At the HSE level, a complex of Ga on the As site and a Si-for-As substitution in gallium arsenide (charge 0, spin 1/2, about C1 symmetry, nucleus: As with 4 Ga at 2.46 to 2.48 Å, 3.82 Å from the atom with the most spin) (remark: sensitive to the k-mesh; the isotropic part lacks core polarization; in a test radical the isotropic part was over 25% off the all-electron value) shows an isotropic part of the ⁷⁵As hyperfine interaction of 24.6 MHz and an axial hyperfine interaction parameter b for ⁷⁵As (where A∥ = a + 2b) of 14.7 MHz.
According to rev-vdW-DF2, an individual O atom on an uncovered TaC(100) substrate (remark: the same calculation in r2SCAN+rVV10 missed its lab check on barriers) has a lowest hopping diffusion barrier of 1.188 eV.
At the RPBE//rev-vdW-DF2 level, TaBr5* dissociation to TaBr4* + Br* over Si-precovered, Si-terminated TaSi2(10-12) (11.8 adatoms/nm²) (supercell area of 1.53 nm²) (remark: the top lies below the separated reactants or products) shows an E_TS − E_IS, with the adsorbed reactant as initial state of -0.03 eV and an E_TS − E(gas-phase reactant) of -0.07 eV.
According to r2SCAN+rVV10, zinc and hafnium co-doped AlN, hexagonal BN-like polymorph with planarity enforced, 16.7% and 16.7% of cation sites respectively (pinned to the wurtzite polymorph's (0001) surface mesh, biaxial in-plane strain of -2%, cation disorder from a single Al32Zn8Hf8N48 SQS) (remark: not checked against measurements) has a ΔE vs. wurtzite film of 455.2 meV per formula unit.